First-principles data

| formula | space group | system | measured | theory | result |
|---|---|---|---|---|---|
| WMoCo6 | P-6m2 | - | - | PBEsol | lattice parameter a 5.051 Å; c 4.045 Å; mass per unit volume 11.77 g/cm^3; average nearest-neighbor distance 2.469 Å; min. W–1NN distance 2.520 Å; largest W–ligand distance in the first coordination shell 2.526 Å |
| RuAg | P4/mmm | - | - | revPBE | average volume per atom 16.0 A^3/atom |
| InAl<sub>2</sub>As<sub>2</sub>Sb | Imm2 | - | - | MACE-MPA-0+D3(BJ) (machine-learned potential) | formation energy per atom -0.22 eV atom⁻¹ |
| CsRbSiBrI<sub>5</sub> | Imm2 | +2.4% biaxial strain in the (001) plane, other dimensions held | - | r2SCAN | ΔE vs. the undeformed cell 2.915 meV/atom; mean biaxial stress (tension positive) 0.469 GPa |
| Sn2GeSi | C2/m | - | - | GFN1-xTB (tight binding) | average volume per atom 27.2 A^3/atom |
| lead(II) selenite | - | freestanding sheet | - | PBEsol | lattice parameter a 5.873 Å; lattice parameter b 6.729 Å; average nearest-neighbor distance 1.831 Å; vertical distance between the top and bottom atoms 2.627 Å; min. Se–1NN distance 1.678 Å; largest Se–ligand distance in the first coordination shell 1.745 Å |
| zinc orthosilicate | I4/mmm | - | Zn2SiO4 (willemite, R-3): density = 4 g/cm³ | PBE | mass per unit volume 5.544 g/cm^3; average nearest-neighbor distance 1.819 Å; lattice parameter a 3.526 Å; mean radius of the first coordination shell around the zinc site 1.926 Å |
| NiAl5 | R-3c | - | - | MACE-MPA-0 (machine-learned potential) | average volume per atom 14.7 A^3/atom |